We ran RPBE ΔSCF on r²SCAN+rVV10 geometries on a Ta atom (in Cl4Ta; bonded to 4 Cl, and to 4 W of the surface) of reacted TaCl5 (split into Cl4Ta (on W) and Cl (on W)) on clean W(110) (0.88 nm⁻² coverage) (remark: not checked against measurements; other products may be lower; less sure for a transition metal in a compound) and found that its shift in Ta 4f7/2 core ionisation energy (binding energy plus adsorbate-free surface work function) relative to tantalum attached to 5 Cl in TaCl5 gas is -5.10 eV.
We ran r²SCAN+rVV10 on a single W adatom on Ru(0001) with Ta in a quarter of its top layer (remark: the added element's arrangement is assumed) and found that its nearest-neighbour distance to Ru at the saddle point for the most facile hop is 2.21 Å, its z_TS − z_top(clean) for the lowest-barrier hop is 1.73 Å, its Bader charge in the transition state (TS) of the easiest hop is 0.17 e and its adatom spin moment magnitude (Hirshfeld) at the lowest-barrier hopping saddle point is 0.00 μB.
We ran HSE06 on r²SCAN geometries on hydrogen interstitial at the 90-degree Si-core basal-plane Shockley partial in carborundum [P6_3mc, no. 186] (4H polytype, Burgers vector 1/3⟨1-100⟩, line along ⟨11-20⟩, glide plane (0001), core structure: glide set, with the double-period reconstruction, one defect per 12.3 Å of line) (remark: the same calculation in r2SCAN missed its lab check in Si) and found that its defect–dislocation binding energy for q = +1, positive for attraction is 1.39 eV and its defect–dislocation binding energy for q = -1, positive for attraction is 0.75 eV.
We ran r²SCAN + one-dimensional multiphonon theory with HSE06 coupling on the N self-interstitial in β-trisilicon tetranitride (net spin moment: 1 μB for charge 0, 0 μB for charge -1, metastable defect configuration for charge -1) (remark: from an extrapolated curve; other routes probably dominate; such values missed their lab check badly, and real capture can be far faster) and found that its σ_p(T = 300 K) for direct multiphonon capture of a hole at a defect of charge -1 is 3.4e-17 cm².
We ran r²SCAN+rVV10 on an Ru(0001) substrate with a pseudomorphic Au coating (3-monolayer film) and found that its work function is 5.50 eV, its d_min between first-ML atoms and substrate Ru is 2.88 Å, its Bader atomic charge averaged over the first layer is -0.09 e, its layer-resolved Hirshfeld spin moment per atom of the top layer, absolute value is 0.00 μB and its d-band center of the topmost atomic layer (E_F = 0) is -3.83 eV.
When a Si vacancy in zircon-type hafnium(IV) silicate (charge -2, spin 1, about C2 symmetry, nucleus: Hf with 8 O at 1.93 to 2.37 Å, 4.42 Å from the atom with the most spin, mean of 2 alike) is calculated with HSE (remark: this charge is never the stable one), the local spin population from Voronoi analysis is 0.002 electrons and the d contribution to the site's PAW-sphere spin magnetisation is 0.002 electrons.
We ran r²SCAN+rVV10//rev-vdW-DF2 on the reaction MoH(NH2)Cp2* → MoHCp2* + NH2* on Mo/N-terminated β-Mo2N(001) (remark: this method puts whole depositions too far uphill) and found that its surface reaction energy ΔE, each adsorbate in its own cell is -0.07 eV.
We ran CCSD(T)//ωB97X-D3(BJ) on the gas-phase EI fragmentation CF3OCF=CF2 + e⁻ → [F]⁺ + CF3OCCF2 + 2e⁻ (parent molecule: perfluoro(methyl vinyl ether)) and found that its 0 K thermochemical limit for the reaction is 22.56 eV.
When Al substituting for In close to the interface between amorphous Al2O3 and bixbyite In2O3(001) (6.6 Å deep in bixbyite-phase In2O3, relative to interface 1) is calculated with r²SCAN (remark: one site in one model; shallow levels aren't counted), the most stable charge state for E_F at the bixbyite In2O3 VBM is 2 e and the stable defect charge at E_F − E_VBM = E_g in bixbyite In2O3 is 0.00 e.
We ran DLPNO-CCSD(T)/CBS//B3LYP-D4 plus ωB97M-V/SMD solvation on the attack of HF(aq) that breaks the Si–N bond of Si(NH2)3-N(SiH3)2 (a cluster representing silicon nitride) (extra explicit waters: 3, etchant: 1 M, mechanism: associative) (remark: this method missed its lab check; probably overstates the barrier, as another protonated group would leave first; ωB97M-V's Si-N barriers are far below those from measured etch rates) and found that its activation free energy at 25 °C (largest rise from the reactants or any earlier minimum, on or off the pathway) is 78.7 kJ/mol and its log10 of the reaction rate per bond in 1/s from the Eyring equation at 25 °C with 1 M etchant is -1.0.
We ran ωB97M(2)//PBE0-D3(BJ) on the gas-phase reaction Fe(vtms)(CO)4 → Fe(CO)4 + SiMe3(vinyl) (vtms: vinyltrimethylsilane) (remark: this method missed its lab check; far from the other functionals; a ground state's spin is unsure) and found that its DH_298 (bond dissociation enthalpy) is 228.0 kJ/mol.
We ran r²SCAN on the (110) surface plane of titanium trialuminide [I4/mmm, no. 139] (D022 structure, 16.2 Å slab, relaxed in the 1×1 cell, cut between atomic planes 1.35 Å apart, with Al outermost on one side and Ti and Al on the other, on the side cut with Ti and Al outermost, for the Al atom 0.15 Å below the outermost atom) (remark: may depend on the slab's thickness; r2SCAN probably overstates the clean faces' magnetism) and found that its outward displacement from the ideal bulk position is 0.96 Å, its magnitude of the lateral shift from the unrelaxed bulk position is 1.40 Å, its net Bader charge is -1.04 e and its nearest-neighbour Al-Al distance is 2.511 Å.